DFT results

GeNbTe6 (space group Pm), partner: Al(111) by a learned potential, on a structure that it relaxed and DFT didn't => W_ad on Al(111) (MLIP energies and geometry, not DFT-relaxed) 1.52 J m⁻²